Simulation summary

Calculations on (V_N + Cl) near the interface of polar-oriented Al0.25Ga0.75N with overlying Si3N4 (1.2 Å into the amorphous Si3N4 from interface 1, the metal face, (0001), of Al0.25Ga0.75N against Si3N4) with HSE06 hybrid DFT (remark: one site in one model; includes a wider rearrangement of the stack; this method missed its lab check) yield a transition level above valence band of Al0.25Ga0.75N (+2/0) of 3.08 eV.
With r2SCAN meta-GGA, we obtain for the F-decorated V_N near the interface between Al2O3 and Al0.25Ga0.75N(0001) (1.5 Å into the Al0.25Ga0.75N from interface 1, the Ga face, (0001), of Al0.25Ga0.75N against Al2O3) (remark: one site in one model; the defect moves or rebonds away from this site; not checked against measurements) a binding energy (positive if bound) relative to a free F atom (charge +2 before and after) of 4.75 eV, a binding energy (positive if bound) relative to a free F atom (charge +1 before and after) of 3.59 eV, a binding energy (positive if bound) relative to a free F atom (Fermi level at mid-gap of Al0.25Ga0.75N) of 4.34 eV and a binding energy (positive if bound) relative to a free F atom (Fermi level at the CBM of Al0.25Ga0.75N) of 4.87 eV.